DFT results

## tetragonal Ti5Co4Ag (P4/mmm, tetragonal), uniaxially strained by +1.5% along [110]
PET-OMat-S (machine-learned potential) results
average volume per atom: 14.1 Å3/atom

## rhombohedral Sn3ZnS4 (R-3m, rhombohedral)
PBEsol results
ΔEf: -0.45 eV atom⁻¹